compound & symmetry & system & theory & remark & result \\
\hline
Al$_3$Au$_2$CuHf$_3$ & P$\bar{6}$2m, No. 189 & (10$\bar{1}$0)-oriented surface, t$_{film}$ = 5.8 Å & optPBE-vdW & - & work function φ 4.14 eV \\
AuCuO$_2$ & P6$_3$/mmc, No. 194 & (10$\bar{1}$0)-oriented surface, t$_{film}$ = 7.7 Å & r²SCAN & - & work function φ 6.01 eV \\
InLaNi & P31m, No. 157 & gold replacing nickel (6-fold site), substituted fraction x = 1/9 & r²SCAN & - & density of electronic states g(E) within roughly 0.4 eV on either side of the Fermi level 0.670 states/eV per atom \\
AlBP$_2$ & Pmn2$_1$, No. 31 & gallium replacing aluminum, substituted fraction x = 1/8 & PET-OMat-S (machine-learned potential) & - & ΔE$_{sub}$ 0.35 eV \\
ordered CuHg$_2$AlTe$_{0.5}$Se$_{3.5}$ & Pm, No. 6 & - & PET-OMat-S (machine-learned potential) & - & B$_0$ 48 GPa \\
AlHf$_4$N$_2$Zn & P$\bar{6}$m2, No. 187 & (11$\bar{2}$0)-oriented surface, t$_{film}$ = 4.8 Å & HSE06 & - & work function φ 3.59 eV \\
ordered Sn$_{0.25}$Ge$_{0.6875}$Si$_{0.0625}$ & P3m1, No. 156 & bismuth replacing tin (site 3 of 4), substituted fraction x = 1/12 & optPBE-vdW & - & density of electronic states g(E) within roughly 0.4 eV on either side of the Fermi level 0.194 states/eV per atom \\
Al$_4$NiRh$_2$Ru & Amm2, No. 38 & neutral nickel antisite on the rhodium site (site 1 of 2), cell size N$_{atoms}$ = 32 & r²SCAN & - & average outward displacement of the defect's nearest neighbors -0.026 Å; largest atomic shift in the host crystal 0.043 Å \\
Cs2Mg2KTlTe4 & Cm & - & HSE06 & - & volume 43.1 Å3/atom \\
MgRuCoGe & F-43m & (110) surface, 14.6 Å film & PBEsol & - & γ$_{surf}$ 1.76 J m⁻² \\
ordered In$_{0.5}$Al$_{2.5}$N$_2$As & R3, No. 146 & boron replacing aluminum (site 2 of 3), substituted fraction x = 1/10 & r2SCAN-L & doubtful: it includes the strain energy of another functional's geometry & ΔE$_{sub}$ 3.18 eV \\
As$_2$La$_4$SbTe & P2/m, No. 10 & bromine replacing tellurium, substituted fraction x = 1/4 & r2SCAN+D4+SOC & - & density of electronic states g(E) within roughly 0.4 eV on either side of the Fermi level 0.343 states/eV per atom \\
GePd$_5$ & C2/m, No. 12 & platinum replacing palladium (next to 2 Ge and 9 Pd), substituted fraction x = 1/30 & BEEF-vdW & - & density of electronic states g(E) within roughly 0.4 eV on either side of the Fermi level 0.718 states/eV per atom \\
CaPt$_2$Y & Fm$\bar{3}$m, No. 225 & (110)-oriented surface, t$_{film}$ = 7.3 Å & HSEsol & - & density of electronic states g(E) within roughly 0.2 eV on either side of the Fermi level 0.403 states/eV per atom \\
Al$_3$CuRu$_2$ & Pmma, No. 51 & - & PET-OMAD-S (machine-learned potential) & - & lowest q = 0 optical phonon frequency ν$_{opt}$ (minus sign if imaginary) 45.25 cm-1 \\
Na5NpO6 & C2/m & Cl substituting for O (site 1 of 2), 1 in 18 & PBEsol & - & lattice constant a 5.891 Å; cell length b 10.11 Å; c 5.824 Å; average distance from the impurity site to its closest neighbour 2.504 Å; relative variation of the volume per atom 4.629 % \\
ordered Hf$_{0.75}$Ti$_{0.25}$N & Cmmm, No. 65 & - & SCAN & - & density of electronic states g(E) within roughly 0.4 eV on either side of the Fermi level 0.362 states/eV per atom \\
Rb2LiRhBr6 & P-3m1 & (10-10) surface, 12.6 Å film & r2SCAN+rVV10 & - & electron affinity 3.79 eV \\
CaZn & Pm$\bar{3}$m, No. 221 & - & rev-vdW-DF2 & - & density of electronic states g(E) within roughly 0.2 eV on either side of the Fermi level 0.674 states/eV per atom; Fermi-surface average of v$_F$ 6.252 10⁵ m/s \\
reidite (O$_4$SiZr) & I4$_1$/a, No. 88 & bromine replacing oxygen, substituted fraction x = 1/16 & optPBE-vdW & doubtful: it includes the strain energy of another functional's geometry & ΔE$_{sub}$ 7.63 eV \\
Sr2Cu4Ga3Sn & P-4m2 & - & PET-OMAD-S (machine-learned potential) & doubtful: the cell is unstable against strain in DFT & B$_0$ 66 GPa \\
BiSbTe & Pnma, No. 62 & neutral bismuth vacancy, supercell size: 24 atoms, reference: pure elements & SCAN & doubtful: it includes the strain energy of another functional's geometry & E$_{form}$ 1.17 eV \\
Co$_5$RhRu$_3$ & Fmm2, No. 42 & - & r²SCAN & - & density of electronic states g(E) within roughly 0.4 eV on either side of the Fermi level 1.126 states/eV per atom; spin polarization P close to the Fermi level -19.24 %; max. atomic spin moment m$_s$ 1.937 μB; mixing energy relative to Rh$_4$Co$_5$ and Ru$_4$Co$_5$ in the I4/mmm structure 12.11 meV/atom \\
delta-Al$_3$Pd$_2$ & - & - & HSE06 & - & volume 15.9 Å3/atom \\
AuO$_2$Pd & P6$_3$/mmc, No. 194 & neutral palladium antisite on the gold site, supercell size: 32 atoms, reference: pure elements & rev-vdW-DF2 & doubtful: it includes the strain energy of another functional's geometry & E$_{form}$ -0.37 eV \\
O$_6$Sr$_2$TaZr & P$\bar{1}$, No. 2 & indium replacing tantalum, substituted fraction x = 1/4 & TM & doubtful: it includes the strain energy of another functional's geometry & ΔE$_{sub}$ 1.50 eV \\
HgSe & P4$_2$/mnm, No. 136 & copper replacing mercury, substituted fraction x = 1/16 & PBEsol & doubtful & total magnetization of the cell 0.354 μB; max. atomic spin moment m$_s$ 0.074 μB \\
DyPd2Sn & Fm-3m & Ga substituting for Sn, 1 in 8 & PBEsol & doubtful: the run may have ended in a false, metastable or unconverged electronic or spin state & density of electronic states g(E) within roughly 0.4 eV on either side of the Fermi level 1.800 states/eV per atom; spin polarization P close to the Fermi level -72.80 %; total magnetization of the cell 38.63 μB; max. atomic spin moment m$_s$ 4.765 μB \\
ordered WS$_{1.5}$Te$_{0.25}$Se$_{0.25}$ & Pm, No. 6 & - & vdW-DF3-opt2 & - & direction-averaged hole mass m$_h$ (harmonic mean) 0.790 m_e \\
Ca$_4$N$_4$Ti & P$\bar{1}$, No. 2 & bismuth replacing titanium, substituted fraction x = 1/4 & LDA & - & total magnetization of the cell 0.983 μB; max. atomic spin moment m$_s$ 0.252 μB \\
FrAuSe & Cmcm & neutral Au interstitial, 24-atom cell, from the pure elements & PET-MAD-S 1.6+D3(BJ) (machine-learned potential) & doubtful: it relaxed to a cell whose proportions differ from the given one's by over 8% & E$_{form}$ 1.54 eV \\
Mo$_5$N$_3$W & P3m1, No. 156 & neutral molybdenum vacancy (site 1 of 5), supercell size: 36 atoms, reference: pure elements & PBEsol & - & E$_{form}$ 2.36 eV \\